formula	space group	method	bulk modulus [GPa]
AgHg2GaSe4	I-42m	DFT-PBEsol	56
Ru4Al3Ge	Im-3m	PET-OMAD-S (machine-learned potential)	211
HfZrSnC	P-6m2	DFT-PBEsol	144
In3SbSe2	I4/mmm	MACE-MPA-0 (machine-learned potential)	40
Cs4Mg2Zn2As3P	Fmm2	DFT-PBEsol	19
LaZrTaO6	P42nm	SevenNet-l3i5 (machine-learned potential)	174
SnGeSe4	C2/m	optB88-vdW	32
YRuGa	P-6m2	PET-OMAD-S (machine-learned potential)	108
Mg2CdSnS4	R3m	PET-MAD-S 1.6 (machine-learned potential)	72
Sc6Sb2PS3	C2/m	DFT-PBEsol	89
CdZn5Se2Te4	P3m1	PET-OMAD-S (machine-learned potential)	50
HfMo2Si6	C222	DFT-PBEsol	190
K3Ag3P2	R-3m	MACE-MPA-0 (machine-learned potential)	24
In2Al4Se3S3	Cm	HSE06+D3(BJ)	32
MgZr3Pt2AuAl2	Amm2	DFT-PBEsol	146
BeCd2Se3	P3m1	DFT-PBEsol	56